First-principles data

compound; symmetry; case; method; remark; result
orthorhombic C2HfN4; Pnnm; -; r2SCAN+rVV10; -; "shear modulus 20 GPa; Young's modulus 44 GPa"
monoclinic Li4NbO4; P2/c; wavelength: 633, thickness: 10; r2SCAN, for the best-conducting or the mean polarisation; above a zero of ε1 at 0.31 eV that is too damped to count; energy of the lowest plasmon for the best-conducting or the mean polarisation 1.82 eV
Gd3GaO6; Cmc21; (131) surface; DFT-r2SCAN; -; surface energy 1.3 J/m²
cubic AcAs; Fm-3m; temperature: 300; r2SCAN+rVV10; -; lattice thermal conductivity along c at 300 K by the Boltzmann equation in r2SCAN 11.44 W/(m K)
Zr3TiSn4O12; R3m; (02-21) surface; DFT-r2SCAN; perhaps lowered by a distortion; surface energy 0.9 J/m²
tetragonal AlO6Pt2; P42/mnm; -; DFT-r2SCAN; -; "shear modulus 112 GPa; Young's modulus 292 GPa"
V7Fe17Ga4Al4; I4/mmm; double counting: fixed, bands: r2scan, kelvin: 600; r2SCAN+DMFT at 600 K with a fixed double counting; sensitive to the assumed scattering; paramagnet's power factor at 600 K by DMFT 5.7 μW/(cm K²)
tetragonal Li2PtSi; P4/mmm; -; DFT-PBEsol; -; volume 13 Å³ per atom